- ZrSnSe2S2 (Cmmm), (3,3) superlattice: PET-OMat-S (machine-learned potential) formation enthalpy -0.75 eV per atom
- NbVO4 (Pmn21), (2,2) superlattice: GGA-PBE DOS within ~0.4 eV of EF 0.451 states/eV per atom, spin polarization near EF 65.23 %, largest single-site spin moment (m_max) 1.410 μB
- Ti2Mo2CN (Imm2): revTPSS DOS within ~0.4 eV of EF 0.714 states/eV per atom
- MoSe2, sheet: DFT-LDA conduction band minimum below the vacuum level 3.94 eV
- BP, sheet, bilayer, 180° twist, B above a hollow site: HSE calculated minimum direct band gap 0.889 eV
- SnCdSeS (R-3m), (4,4) superlattice: GGA-PBEsol formation enthalpy -0.46 eV per atom
- CoO2, sheet, bilayer, 180° twist, O on top of Co: LDA+U largest single-site spin moment (m_max) 1.084 μB
- ordered W0.5Mo0.5SeS (P-6m2), (2,2) superlattice: PBE+D3(BJ) average volume per atom 18.5 Å^3/atom
- Zr2TaTiSi4 (Pm), (1,1) superlattice: GGA-PBE avg. distance from Ti to its 7 NNs 2.662 angstrom, avg. distance from Ta to its 7 NNs 2.675 angstrom
- TaNb5C6 (P-62m): GGA-PBE (remark: doubtful: it includes the strain energy of another functional's geometry) formation enthalpy -0.53 eV per atom
- ZnPbHg2S2Te2 (P3m1), (1,1) superlattice: r²SCAN average volume per atom 30.7 Å^3/atom
- ordered In0.5Ga0.5Se0.5Te0.5, sheet, two stacked monolayers, same orientation, selenium over hollow sites: PBE0@PBE calculated bandgap energy 1.45 eV
- Zr2Ta2C2PN (P4/mmm), (2,2) superlattice: LAK (remark: doubtful: it includes the strain energy of another functional's geometry) formation enthalpy -0.74 eV per atom
- ordered Sn0.5Ge0.5Se0.5S0.5 (Pm), (2,2) superlattice: CHGNet 0.3.0 (machine-learned potential) (remark: doubtful: it relaxed to a cell whose proportions differ from the given one's by over 8%) average volume per atom 25.2 Å^3/atom
- hcp Pt (P63/mmc): SCAN DOS within ~0.4 eV of EF 1.412 states/eV per atom
- ScInGaAlO6 (R3), (1,1) superlattice: GGA-PBE average volume per atom 10.8 Å^3/atom